DFT results

## monoclinic Ag3As2Se4 [C2/c]
HSE06 results
calculated VBM–CBM gap: 0.00 eV

## trigonal ordered Ge0.75Si0.25O2 [P3_221]
r2SCAN results
modulus of rigidity (G): 31.0 GPa
Young's modulus: 74.8 GPa
Poisson's ratio: 0.21
mass density: 3.88 g/cm³
bulk modulus −V(∂P/∂V): 41.4 GPa
universal elastic anisotropy index: 0.52

## monoclinic C12H16N3O2 [C2/c]
HSE06 results
magnitude of the largest O magnetic moment within atomic spheres: 0.18 Bohr magnetons
magnitude of the largest N magnetic moment within atomic spheres: 0.15 Bohr magnetons

## monoclinic ordered W0.75Mo0.25 [Cm]
r2SCAN results
total DOS at the Fermi energy calculated with SOC: 0.39 per eV per atom

## rhombohedral BaAu5In [R-3m]
r2SCAN results
plasma energy ħω_p: 2.29 eV
r.m.s. Fermi speed: 3.87 ×10⁵ m/s
ρ·λ: 41.3 ×10⁻¹⁶ Ω m²
lowest Drude plasma frequency: 2.11 eV
Drude plasma energy (maximum over directions): 2.60 eV
ρλ along the most favorable axis: 34.8 ×10⁻¹⁶ Ω m²

## monoclinic BaCr2Nb2O11 [C2]
r2SCAN+U results
B/G: 1.31
P-wave velocity VP: 4.64 km s⁻¹
speed of sound (transverse waves): 2.86 km s⁻¹
average sound speed v_avg: 3.15 km s⁻¹
θ_Debye: 377 K
amorphous limit of the lattice thermal conductivity: 0.93 W m⁻¹ K⁻¹

## orthorhombic ScHfCo2Al4 [Amm2]
r2SCAN results
volume: 15.5 Å3/atom

## cubic ZrCo4Zn [F-43m]
r2SCAN results
relative change in magnetic moment per unit volumetric strain, (dM/M)/(dV/V): 1.25
bulk modulus −V(∂P/∂V): 164 GPa